formula, symmetry, method, result
Ag5Au12Ga2, C2/m, DFT (r2SCAN), mean atoms-in-molecules (AIM) basin volume for Ag 16.3 Å^3; mean atoms-in-molecules (AIM) basin volume for Au 19.2 Å^3; mean atoms-in-molecules (AIM) basin volume for Ga 11.9 Å^3
Sc2Ni2Zn, P4/mbm, DFT (r2SCAN), mean atoms-in-molecules (AIM) basin volume for Sc 11.0 Å^3; mean atoms-in-molecules (AIM) basin volume for Ni 18.8 Å^3; mean atoms-in-molecules (AIM) basin volume for Zn 19.4 Å^3
C12H15ClFN, P2_1, r²SCAN+rVV10, mean atoms-in-molecules (AIM) basin volume for C 10.8 Å^3; mean atoms-in-molecules (AIM) basin volume for H 5.7 Å^3; mean atoms-in-molecules (AIM) basin volume for N 10.6 Å^3; mean atoms-in-molecules (AIM) basin volume for Cl 34.4 Å^3; mean atoms-in-molecules (AIM) basin volume for F 17.8 Å^3
Mg2Ni3P, R-3m, DFT (r2SCAN), mean atoms-in-molecules (AIM) basin volume for Mg 5.5 Å^3; mean atoms-in-molecules (AIM) basin volume for Ni 15.8 Å^3; mean atoms-in-molecules (AIM) basin volume for P 17.4 Å^3
TbIrSi, Pnma, DFT (r2SCAN), mean atoms-in-molecules (AIM) basin volume for Tb 15.7 Å^3; mean atoms-in-molecules (AIM) basin volume for Ir 23.5 Å^3; mean atoms-in-molecules (AIM) basin volume for Si 14.7 Å^3
Ga2S3 (gallium(III) sulfide), P2_1/c, DFT (r2SCAN), mean atoms-in-molecules (AIM) basin volume for Ga 12.9 Å^3; mean atoms-in-molecules (AIM) basin volume for S 30.4 Å^3
Pb3SnTe4, P4/mmm, r²SCAN+rVV10, mean atoms-in-molecules (AIM) basin volume for Pb 27.4 Å^3; mean atoms-in-molecules (AIM) basin volume for Sn 26.7 Å^3; mean atoms-in-molecules (AIM) basin volume for Te 39.9 Å^3
Ta4BAs, P4/mcc, DFT (r2SCAN), mean atoms-in-molecules (AIM) basin volume for Ta 15.5 Å^3; mean atoms-in-molecules (AIM) basin volume for B 11.2 Å^3; mean atoms-in-molecules (AIM) basin volume for As 17.4 Å^3
HfRh4Zn2Sn, P4/mmm, DFT (r2SCAN), mean atoms-in-molecules (AIM) basin volume for Hf 12.1 Å^3; mean atoms-in-molecules (AIM) basin volume for Rh 17.5 Å^3; mean atoms-in-molecules (AIM) basin volume for Zn 11.4 Å^3; mean atoms-in-molecules (AIM) basin volume for Sn 14.9 Å^3
K2TlPbBr6, P2_1/c, r²SCAN+rVV10, mean atoms-in-molecules (AIM) basin volume for K 22.4 Å^3; mean atoms-in-molecules (AIM) basin volume for Tl 24.9 Å^3; mean atoms-in-molecules (AIM) basin volume for Pb 24.2 Å^3; mean atoms-in-molecules (AIM) basin volume for Br 41.6 Å^3
Mg3Rh3Ga2, Immm, DFT (r2SCAN), mean atoms-in-molecules (AIM) basin volume for Mg 5.4 Å^3; mean atoms-in-molecules (AIM) basin volume for Rh 24.8 Å^3; mean atoms-in-molecules (AIM) basin volume for Ga 14.7 Å^3
YZn4, I4/mmm, DFT (r2SCAN), mean atoms-in-molecules (AIM) basin volume for Y 16.7 Å^3; mean atoms-in-molecules (AIM) basin volume for Zn 17.9 Å^3